Calculated properties

[DFT-PBEsol] monoclinic Cu5Pd7(100) (#12), thickness t = 3.6 Å: work function = 4.80 eV
[DFT-r2SCAN] tetragonal IrOTi3 (#140), Fe substitutional on Ir, 1 out of 8: lattice constant a = 5.667 Å, lattice constant c = 8.318 Å, mean distance from the doped site to its 8 nearest neighbours = 2.622 Å, change in volume per atom = -0.593 %
[TASK] monoclinic Cl2N2S3 (#4), 2D form, 1L nanosheet (remark: doubtful): ionization energy = 6.43 eV
[DFT-PBEsol] monoclinic Co3Ni8 (#12) (remark: without LO-TO splitting): top optical phonon = 291 cm-1
[DFT-r2SCAN] hexagonal PdPtSn (#189), Al substitutional on Sn (next to 6 Pd and 3 Pt), 1 out of 9: lattice constant a = 7.116 Å, lattice constant c = 3.543 Å, mean distance from the doped site to its 9 nearest neighbours = 2.655 Å, change in volume per atom = -0.642 %
[r²SCAN+rVV10+SOC] rhombohedral I6Li2Te (#148), 2D form, 1L nanosheet: hole mass (harmonic mean over directions) = 1.424 m_e
[r²SCAN+D3(BJ)] rhombohedral S2Ta (#166), vanadium substitutional on Ta, 1 out of 8 (remark: doubtful: it includes the strain energy of another functional's geometry): substitution energy = -0.01 eV
[DFT-HSE06] orthorhombic N6NbTi3Zr2 (#25), neutral Ti antisite on the Zr site (site 2 of 2), 48-atom supercell: density of states within about 0.4 eV of the Fermi level = 0.331 states/eV per atom
[DFT-PBEsol] Al6Cu3Sr2, (10-10)-oriented slab, approximately 13 Å thick, indexed in the ordered unit cell, with Ag on the outermost Cu sites (remark: doubtful): density of states within about 0.2 eV of the Fermi level = 0.417 states/eV per atom
[DFT-PBEsol] tetragonal Al4InN4Sb (#82): calculated band gap = 0.97 eV
[DFT (LDA)] rhombohedral Ba2N(10-11) (#166), thickness t = 10.1 Å: density of states within about 0.2 eV of the Fermi level = 0.549 states/eV per atom
[DFT (LDA)] monoclinic CGe2Si3Sn2 (#6): density of states within about 0.4 eV of the Fermi level = 0.134 states/eV per atom